Calculated properties

Na_i in zinc-blende AlP was studied in r2SCAN, where its d_min(Na–Al), q = +1 equals 2.55 Å.